DFT results

crystal, symmetry, case, theory, surface energy σ [J/m²]
Cd30SnSe24S8, P-43m, (100) surface plane, r2SCAN+rVV10, 0.70
ErCo3Si2, P63/mmc, "(11-21) surface, no spin", r2SCAN meta-GGA, 2.31